With r²SCAN, we obtain for an O atom (bonded to 1 In, 1 Ga and 1 Zn; 3.26 Å from the defect) at an O vacancy holding one H (charge +1; as H on metal; the missing O was bonded to 2 In, 1 Ga and 1 Zn; nearest metals Zn at 1.9 Å, In at 2.2 Å, Ga at 2.4 Å, In at 2.6 Å and Zn at 3.1 Å) in amorphous multicomponent oxide with In, Ga and Zn cations in a mole ratio of 2:1:2 (remark: such values missed their lab check; a learned potential made the glass) a ¹⁷O NMR quadrupolar coupling parameter C_Q of 3.33 MHz and an asymmetry parameter of the nuclear quadrupole interaction of 0.79.

Calculations on an O atom (bonded to 2 In and 1 Zn at 1.93 to 2.13 Å) in amorphous multicomponent oxide with In, Ga and Zn cations in a mole ratio of 5:1:6 (pristine structure from quench run 4) with LAK on r2SCAN geometries (remark: such values missed their lab check; a learned potential made the glass) yield a ¹⁷O NMR quadrupolar coupling parameter C_Q of 4.07 MHz.

With HSE06 on r2SCAN geometries, we obtain for an O atom (bonded to 2 In and 1 Ga; 3.00 Å from the defect) at an O vacancy (charge +2; the missing O was bonded to 1 In and 2 Ga; nearest metals Ga at 1.9 Å, Ga at 2.2 Å, In at 2.7 Å, Ga at 3.2 Å and Zn at 3.5 Å) in low-density a-InGaZnO4 model with ρ = 5.24 g·cm⁻³ (remark: such values missed their lab check; a learned potential made the glass) a ¹⁷O NMR quadrupolar coupling parameter C_Q of 5.79 MHz.

Calculations on an O atom (bonded to 4 In; 3.02 Å from the defect) at an O vacancy holding one H (charge -1; as H on metal; the missing O was bonded to 3 In; nearest metals In at 2.1 Å, In at 2.2 Å, In at 2.3 Å, In at 2.6 Å and In at 3.6 Å) in amorphous multicomponent oxide with In, Ga and Zn cations in a mole ratio of 10:1:1 with r²SCAN (remark: such values missed their lab check; a learned potential made the glass; it may ionize in a larger cell; metals trap two of the electrons, and in HSE06 such forms are almost never as stable as charge +1) yield a ¹⁷O NMR quadrupolar coupling parameter C_Q of 1.98 MHz and an asymmetry parameter of the nuclear quadrupole interaction of 0.64.

With r2SCAN with semicore states, we obtain for an O atom (bonded to 2 Ga and 1 Zn at 1.79 to 2.12 Å) in amorphous multicomponent oxide with In, Ga and Zn cations in a mole ratio of 1:3:6 (pristine structure from quench run 3) (remark: such values missed their lab check; a learned potential made the glass) a ¹⁷O NMR quadrupolar coupling parameter C_Q of -4.84 MHz.

Calculations on an O atom (bonded to 3 In; 2.98 Å from the defect) at interstitial H (charge -1; as a hydroxyl; nearest metals In at 2.5 Å, In at 2.5 Å, In at 2.8 Å, In at 3.0 Å and In at 3.1 Å) in amorphous indium gallium oxide with an atomic In:Ga ratio of 3:1 with LAK on r2SCAN geometries (remark: such values missed their lab check; a learned potential made the glass; it may ionize in a larger cell; metals trap two of the electrons, and in HSE06 such forms are almost never as stable as charge +1; includes a lasting rearrangement of the glass) yield a ¹⁷O NMR quadrupolar coupling parameter C_Q of 4.28 MHz.

With r²SCAN, we obtain for an O atom (bonded to 4 In at 2.15 to 2.18 Å) in amorphous In-Ga-Zn oxide (In:Ga:Zn = 4:1:1) (defect-free, quenched sample 4) (remark: such values missed their lab check; a learned potential made the glass) a ¹⁷O NMR quadrupolar coupling parameter C_Q of 2.50 MHz and an asymmetry parameter of the nuclear quadrupole interaction of 0.05.

With HSE06 on r2SCAN geometries, we obtain for an O atom (bonded to 1 Ga and 2 Zn; 3.23 Å from the defect) at an O vacancy (charge 0; the missing O was bonded to 4 Zn; nearest metals Zn at 1.7 Å, Zn at 1.8 Å, Zn at 2.0 Å, Zn at 2.1 Å and Zn at 2.8 Å) in amorphous multicomponent oxide with In, Ga and Zn cations in a mole ratio of 1:1:4 (remark: such values missed their lab check; a learned potential made the glass) a ¹⁷O NMR quadrupolar coupling parameter C_Q of 4.13 MHz.

Calculations on an O atom (bonded to 1 In and 2 Zn at 1.90 to 2.11 Å) in amorphous indium zinc oxide with an atomic In:Zn ratio of 1:1 (pristine structure from quench run 3) with r²SCAN (remark: such values missed their lab check; a learned potential made the glass) yield a ¹⁷O NMR quadrupolar coupling parameter C_Q of 2.22 MHz and an asymmetry parameter of the nuclear quadrupole interaction of 0.15.

With LAK on r2SCAN geometries, we obtain for an O atom (bonded to 3 Ga; 3.01 Å from the defect) at an O vacancy holding two H (charge +2; as one H on metal and a hydroxyl; the missing O was bonded to 4 Ga; nearest metals Ga at 1.8 Å, Ga at 2.0 Å, Ga at 2.2 Å, Ga at 2.2 Å and Ga at 3.3 Å) in amorphous indium gallium oxide with an atomic In:Ga ratio of 1:2 (remark: such values missed their lab check; a learned potential made the glass) a ¹⁷O NMR quadrupolar coupling parameter C_Q of -5.75 MHz.

With r²SCAN, we obtain for an O atom (of a hydroxyl; neighbours In at 2.19 Å (which has 5 O), In at 2.25 Å (6 O), In at 2.42 Å (6 O); H at 0.979 Å; 0.98 Å from the defect) at an O vacancy holding two H (charge +2; as one H on metal and a hydroxyl; the missing O was bonded to 4 In; nearest metals In at 2.1 Å, In at 2.2 Å, In at 2.7 Å, In at 3.1 Å and In at 3.5 Å) in amorphous In-Zn oxide (In:Zn = 2:1) (remark: such values missed their lab check; a learned potential made the glass) a ¹⁷O NMR quadrupolar coupling parameter C_Q of -6.26 MHz and an asymmetry parameter of the nuclear quadrupole interaction of 0.64.

Calculations on an O atom (bonded to 3 In and 1 Ga at 1.84 to 2.37 Å) in amorphous indium gallium oxide with an atomic In:Ga ratio of 1:1 (pristine structure from quench run 4) with r²SCAN (remark: such values missed their lab check; a learned potential made the glass) yield a ¹⁷O NMR quadrupolar coupling parameter C_Q of -2.48 MHz and an asymmetry parameter of the nuclear quadrupole interaction of 0.83.

Calculations on an O atom (bonded to 2 In and 1 Ga; 2.52 Å from the defect) at interstitial H (charge -1; as H on metal; nearest metals Ga at 1.8 Å, In at 1.8 Å, In at 2.9 Å, Ga at 3.0 Å and Ga at 3.3 Å) in amorphous indium gallium oxide with an atomic In:Ga ratio of 2:1 with r²SCAN (remark: such values missed their lab check; a learned potential made the glass; usually not the lowest form at this charge) yield a ¹⁷O NMR quadrupolar coupling parameter C_Q of 4.85 MHz and an asymmetry parameter of the nuclear quadrupole interaction of 0.26.

With LAK on r2SCAN geometries, we obtain for an O atom (bonded to 2 In and 1 Ga; 3.38 Å from the defect) at interstitial H (charge +1; as a hydroxyl; nearest metals In at 2.6 Å, In at 2.6 Å, In at 2.7 Å, In at 3.1 Å and In at 3.3 Å) in amorphous multicomponent oxide with In, Ga and Zn cations in a mole ratio of 3:1:2 (remark: such values missed their lab check; a learned potential made the glass) a ¹⁷O NMR quadrupolar coupling parameter C_Q of 4.93 MHz.

With r²SCAN, we obtain for an O atom (bonded to 2 In and 2 Zn; 3.11 Å from the defect) at an O vacancy holding one H (charge -1; as H on metal; the missing O was bonded to 3 In; nearest metals In at 2.1 Å, In at 2.1 Å, In at 2.3 Å, In at 3.5 Å and Zn at 3.5 Å) in amorphous indium zinc oxide with an atomic In:Zn ratio of 1:5 (remark: such values missed their lab check; a learned potential made the glass; it may ionize in a larger cell; metals trap two of the electrons, and in HSE06 such forms are almost never as stable as charge +1; the sign means little, as η is near 1) a ¹⁷O NMR quadrupolar coupling parameter C_Q of 1.62 MHz and an asymmetry parameter of the nuclear quadrupole interaction of 0.98.

Calculations on an O atom (bonded to 2 In and 2 Zn; 3.53 Å from the defect) at an O vacancy holding two H (charge +2; as one H on metal and a hydroxyl; the missing O was bonded to 1 In and 3 Zn; nearest metals Zn at 2.0 Å, Zn at 2.0 Å, In at 2.1 Å, Zn at 2.4 Å and Zn at 3.6 Å) in amorphous multicomponent oxide with In, Ga and Zn cations in a mole ratio of 1:1:2 with LAK on r2SCAN geometries (remark: such values missed their lab check; a learned potential made the glass) yield a ¹⁷O NMR quadrupolar coupling parameter C_Q of -2.33 MHz.